Cs2LiGdCl6 double perovskite by DFT (PBE) => calculated minimum direct band gap 2.78 eV
orthorhombic cadmium arsenide CdAs2 in Pna2_1 by HSE06 hybrid DFT => calculated minimum direct band gap 1.65 eV
monoclinic Ca4Cd2AsP3 in Cm by HSE06 hybrid DFT => calculated minimum direct band gap 1.91 eV
monoclinic CsSbAsF7 in P2_1 by HSE06 hybrid DFT => calculated minimum direct band gap 5.88 eV
triclinic P4N2H4S4 in P1 by HSE06 hybrid DFT => calculated minimum direct band gap 3.28 eV
monoclinic barium sulfide BaS2 in C2/c by HSE06 hybrid DFT => calculated minimum direct band gap 2.75 eV
monoclinic lithium chromium molybdenum chloride LiCrMoCl7 in C2 by r2SCAN meta-GGA => calculated minimum direct band gap 1.38 eV
cubic sodium magnesium arsenide NaMgAs in F-43m by HSE06 hybrid DFT => calculated minimum direct band gap 1.73 eV
rhombohedral cesium rubidium bromide Cs4RbBr5 in R-3m by HSE06 hybrid DFT => calculated minimum direct band gap 5.70 eV
hexagonal potassium sodium selenide KNaSe in P-62m by HSE06 hybrid DFT => calculated minimum direct band gap 2.70 eV
cubic calcium silicide Ca2Si in Fm-3m by HSE06+D3 => calculated minimum direct band gap 0.99 eV, volumetric mass density 2.05 g cm⁻³ [measured: Ca2Si (Pnma): band gap 0.9 eV (298 K, from conductivity slope or optical absorption edge, not stated which), density 2.12 g/cm³ (X-ray density)]
beta-Li3AsO4 by HSE06 hybrid DFT => calculated minimum direct band gap 6.67 eV, volumetric mass density 3.18 g cm⁻³, energy relative to the most stable decomposition products -143 meV per atom [measured: density 3.07 g/cm³ (orthorhombic, 288 K)]